DFT results

DFT (PBEsol) predicts that Cu3Rh2Pt (P3m1, No. 156) has an elastic stiffness coefficient c33 of 359.5 GPa, an elastic stiffness coefficient c44 of 75.73 GPa, a polarization-averaged intraband plasma energy of 5.730 eV, an ab-plane unscreened plasma frequency of 6.280 eV, an intraband plasma frequency ω_p (E ∥ c) of 4.429 eV and a directionally averaged resistivity–mean free path product of 6.557 10⁻¹⁶ Ω m².
r2SCAN meta-GGA gives WPd2 (Immm, No. 71) (on the lattice of NbPd2) an average nearest-neighbour interatomic distance of 2.770 Å and a mean bond length between the W site and its 12 nearest neighbours of 2.801 Å.